DFT results

Ag2 Nb4 O19 Se4 (P-1) was studied in r2SCAN meta-GGA, where its formation energy from the elements equals -1.8 eV/atom.

Within r2SCAN meta-GGA, Mg1 Si2 Sr1 (Pnma) is found to have a formation energy from the elements of -0.4 eV/atom.

Within r2SCAN meta-GGA, Ca2 Pt2 Zn15 (R-3m) is found to have a formation energy from the elements of -0.3 eV/atom.

Cr1 Fe3 Mo2 (R-3m) was studied in r2SCAN meta-GGA, where its formation energy from the elements equals 0.2 eV/atom.

ZnSn2Br6 (C2/c) was studied in r2SCAN+rVV10, where its formation energy from the elements equals -0.8 eV/atom.

Within r2SCAN meta-GGA, Ti4NbIr (C2/m) is found to have a formation energy from the elements of -0.4 eV/atom.

Within r2SCAN+rVV10, Rb2GdErS4 (P-3m1) is found to have a formation energy from the elements of -2.2 eV/atom.

Within r2SCAN meta-GGA, Pt5 V1 (Cmmm) is found to have a formation energy from the elements of -0.4 eV/atom.

Ga1 H2 O6 Pu1 (P-1) was studied in r2SCAN meta-GGA, where its formation energy from the elements equals -1.8 eV/atom.

K4 O4 Zr1 (P-1) was studied in r2SCAN meta-GGA, where its formation energy from the elements equals -2.2 eV/atom.

Within r2SCAN meta-GGA, Ag2 Au1 In1 (I4/mmm) is found to have a formation energy from the elements of -0.1 eV/atom.

Cl6 Cs1 Mn1 Pu1 (P312) was studied in r2SCAN+U, where its formation energy from the elements equals -2.2 eV/atom.

Within r2SCAN meta-GGA, In2 La5 Pt1 (Pbam) is found to have a formation energy from the elements of -0.7 eV/atom.

Sr6Mg5In (Cmmm) was studied in r2SCAN meta-GGA, where its formation energy from the elements equals -0.1 eV/atom.

F6 Na1 Np1 (Fm-3m) was studied in r2SCAN meta-GGA, where its formation energy from the elements equals -3.5 eV/atom.

Al4 Ca1 La1 (F-43m) was studied in r2SCAN meta-GGA, where its formation energy from the elements equals -0.4 eV/atom.